Simulation summary

1. Sn3NiY3Ge2 in P-62m, No. 189: DFT-r2SCAN zz component of the Y electric-field-gradient tensor in its principal axis system -2.18 ×10²¹ V/m², ηQ(Y) 0.87, zz component of the Ni electric-field-gradient tensor in its principal axis system -1.16 ×10²¹ V/m², ηQ(Ni) 0.00, magnitude of e²qQ/h at the Ni site 4.53 MHz, highest Ni NQR frequency 2.27 MHz
2. C12H20N6O8S2Zn in C2/m, No. 12: r²SCAN + spin-orbit coupling valence-band spin splitting Δv 0.00 meV, linear spin-splitting coefficient for holes 0.00 eV Å, magnitude of the conduction-band spin splitting 0.00 meV, coefficient α of the linear-in-k spin splitting in the conduction band 0.00 eV Å
3. Ti3AgS6 in R-3, No. 148: DFT-r2SCAN Re(ε) at 633 nm 5.2, imaginary part of the dielectric function at 633 nm 7.4
4. Ga8PdMg2 in P4/mmm, No. 123: DFT-r2SCAN orbital-resolved DOS at EF for Pd 4d (eV⁻¹ per Pd atom) 0.17, orbital-resolved DOS at EF for Ga 4s (eV⁻¹ per Ga atom) 0.11, orbital-resolved DOS at EF for Ga 4p (eV⁻¹ per Ga atom) 0.28